DFT results

compound	case	method	remark	result
F-decorated V_O near the interface between the (100) face of orthorhombic Hf0.5Zr0.5O2 and amorphous SiO2	in o-Hf0.5Zr0.5O2, 1.8 Å away from interface 2	hybrid DFT (HSE06)	one site in one model; not checked against measurements	Eb(F) at constant q = +1 (vs. free F atom, Eb > 0 means bound) 6.75 eV; binding energy (positive if bound) relative to a free F atom (Fermi level at the VBM of orthorhombic Hf0.5Zr0.5O2) 2.96 eV; binding energy (positive if bound) relative to a free F atom (Fermi level at mid-gap of orthorhombic Hf0.5Zr0.5O2) 5.74 eV; binding energy (positive if bound) relative to a free F atom (Fermi level at the CBM of orthorhombic Hf0.5Zr0.5O2) 4.01 eV
O vacancy with added F near the HfO2/Si(001) interface	2.7 Å inside the amorphous HfO2 layer from interface 1, the top (001) Si face	hybrid DFT (HSE06)	one site in one model; a nearby site is lower; a lower state of another sort isn't counted; not checked against measurements	Eb(F) at constant q = +1 (vs. free F atom, Eb > 0 means bound) 6.74 eV
silicon dangling bond back-bonded to three N atoms with an F atom added, near the interface of Si3N4 on the polar faces of Al0.25Ga0.75N	amorphous Si3N4 on Al0.25Ga0.75N(000-1) (N face), interface no. 2, 1.0 Å from the interface into the Si3N4	DFT (r2SCAN)	one site in one model; the site was built around H, so may be tight; a lower structure may be missing; not checked against measurements	Eb(F) at constant q = 0 (vs. free F atom, Eb > 0 means bound) 6.76 eV; F removal energy referenced to the free atom at EF = (Ec + Ev)/2 of Al0.25Ga0.75N (positive if bound) 5.67 eV; energy gain on capture of a neutral F atom from vacuum (Fermi level at the Al0.25Ga0.75N conduction-band minimum, positive if exothermic) 6.76 eV
C substituting for O together with added F near the amorphous SiO2/amorphous InGaZnO4 interface (structural model 2)	1.9 Å from interface 1 on the amorphous InGaZnO4 side	hybrid DFT (HSE06)	one site in one model; includes a wider rearrangement of the stack; an unsure charge correction; its depth differs with its charge; not checked against measurements	energy gain on capture of a free F atom (positive if bound), Fermi level at the a-InGaZnO4 valence band maximum 1.86 eV; fluorine binding energy (positive when bound, relative to the free atom) for a midgap Fermi level in amorphous InGaZnO4 3.17 eV; detachment energy of fluorine as a free atom when the Fermi level lies at the conduction band edge of amorphous InGaZnO4 4.48 eV
V_O–F pair near the SiO2/GaN heterointerface on the polar faces	amorphous SiO2 on GaN(000-1) (N face), interface no. 2, 1.4 Å from the interface into the SiO2	hybrid DFT (HSE06)	one site in one model; includes a wider rearrangement of the stack; not checked against measurements	energy cost of removing the bound F as a free atom with the Fermi energy at the valence band edge Ev of GaN 2.62 eV; F removal energy referenced to the free atom at EF = (Ec + Ev)/2 of GaN (positive if bound) 4.23 eV
a Si dangling bond (backed by three N) with added F near the interface of Si3N4 on the polar faces of GaN	1.0 Å into the amorphous Si3N4 from interface 2, the N face, (000-1), of GaN against Si3N4	hybrid DFT (HSE06)	one site in one model; the site was built around H, so may be tight; a lower structure may be missing; not checked against measurements	Eb(F) at constant q = 0 (vs. free F atom, Eb > 0 means bound) 6.60 eV; energy cost of removing the bound F as a free atom with the Fermi energy at the valence band edge Ev of GaN 4.47 eV; F removal energy referenced to the free atom at EF = (Ec + Ev)/2 of GaN (positive if bound) 5.15 eV; energy gain on capture of a neutral F atom from vacuum (Fermi level at the GaN conduction-band minimum, positive if exothermic) 6.60 eV
O vacancy with added F near the interface of SiO2 on relaxed Si0.25Ge0.75(001)	0.0 Å from interface 1 on the amorphous SiO2 side	hybrid DFT (HSE06)	one site in one model; its depth differs with its charge; not checked against measurements	Eb(F) at constant q = 0 (vs. free F atom, Eb > 0 means bound) 3.72 eV; Eb(F) at constant q = -1 (vs. free F atom, Eb > 0 means bound) 6.62 eV; F removal energy referenced to the free atom at EF = (Ec + Ev)/2 of Si0.25Ge0.75 (positive if bound) 3.72 eV; energy gain on capture of a neutral F atom from vacuum (Fermi level at the Si0.25Ge0.75 conduction-band minimum, positive if exothermic) 4.14 eV